Q: What does r2SCAN meta-GGA give for Au7Zn2Ga2 intermetallic in C2/m, No. 12?
A: The V/N is 17.9 A^3/atom.

Task: estimate the r2SCAN meta-GGA result for the silver bismuth fluoride Ag3BiF7 in Cm, No. 8.
Answer: C44 11.7 GPa, C55 15.0 GPa, C66 11.1 GPa, C15 -17.2 GPa, C25 -7.8 GPa and C35 -13.0 GPa